| compound | space group | theory | mean electron effective mass [electron masses] |
|---|---|---|---|
| Mn2Na2Cl7 | C2/m, no. 12 | r2SCAN+U+rVV10 | 4.90 |
| AuRb6H2Cl3 | C2/m, no. 12 | r2SCAN+rVV10 | 0.90 |
| NdPr2LaN4 | P2/m, no. 10 | r2SCAN | 0.14 |
| Co2Ba4S4I5 | I4/m, no. 87 | r2SCAN+rVV10 | 12.00 |
| EuRbO2 | R-3m, no. 166 | r2SCAN | 8.90 |
| ReH6Cl12 | P-1 | r2SCAN+rVV10 | 9.50 |
| InScAg2S4 | I-4, no. 82 | r2SCAN | 0.42 |
| ErN3O9 | P2_1/c, no. 14 | r2SCAN+rVV10 | 4.10 |
| CrMgP2O7 | P2_1/c, no. 14 | r2SCAN+U | 17.00 |
| NaGeSbO5 | Pna2_1, no. 33 | r2SCAN | 0.40 |
| Pt2MgCuO6 | Cmmm, no. 65 | r2SCAN | 2.50 |
| Sr2FeAsO6 | Fm-3m | r2SCAN+U | 2.80 |
| beta-TeI | C2/m | r2SCAN+rVV10 | 0.35 |
| C8H4N8 | P21 | r2SCAN+rVV10 | 12.00 |
| WCaSr2O6 | I4/m, no. 87 | r2SCAN | 1.10 |
| La3O7P | C2/m, no. 12 | r2SCAN | 1.00 |